HfTiN2 (hafnium titanium nitride) (space group P-6m2, No. 187) by PBEsol → bulk modulus B0 281 GPa
ZrMoN2 (zirconium molybdenum nitride) (space group P-6m2, No. 187) by PET-MAD-S 1.6 (machine-learned potential) → bulk modulus B0 246 GPa
Li2GaAlO4 (space group C2/m) by MACE-MPA-0 (machine-learned potential) → bulk modulus B0 145 GPa
zinc-blende HgTe by r²SCAN → bulk modulus B0 40 GPa; vs measured: bulk modulus = 42.3 GPa (zincblende)
Fe3PtPd2 intermetallic (space group P4/mmm, No. 123) by PBE → bulk modulus B0 179 GPa
diamond cubic Si by r²SCAN → bulk modulus B0 96 GPa; vs measured: bulk modulus = 98 GPa (cubic diamond, 298 K)
CaPbMo2O8 (calcium lead molybdenum oxide) (space group I-4, No. 82) by PBEsol → bulk modulus B0 77 GPa
ilmenite-type LiTaO3 by PBEsol → bulk modulus B0 90 GPa; vs measured: LiTaO3 (trigonal, R3c): bulk modulus = 126.36 GPa (298 K, adiabatic, Hill average of single-crystal elastic constants)
In7 N2 P5 (space group Cm, No. 8) by PET-OMAD-S (machine-learned potential) → bulk modulus B0 77 GPa
RuRhAl2 intermetallic (space group P4/mmm, No. 123) by r²SCAN → bulk modulus B0 219 GPa
C8 Ge3 Si4 Sn1 (space group R3m, No. 160) by PET-OMat-S (machine-learned potential) → bulk modulus B0 174 GPa
MgAu2Al intermetallic (space group P6_3/mmc, No. 194) by MACE-MPA-0 (machine-learned potential) → bulk modulus B0 99 GPa
Ge1 Si1 W1 (space group Cmcm, No. 63) by PET-OMat-S (machine-learned potential) → bulk modulus B0 188 GPa
Hf1 S4 Se4 Sn2 Zr1 (space group C2/m, No. 12) by PET-OMat-S+D3(BJ) (machine-learned potential) → bulk modulus B0 36 GPa
Ir2GeSi (space group P21) by PBE → bulk modulus B0 225 GPa
Pb4S2SeTe (space group R3m) by PET-OMAD-S (machine-learned potential) → bulk modulus B0 49 GPa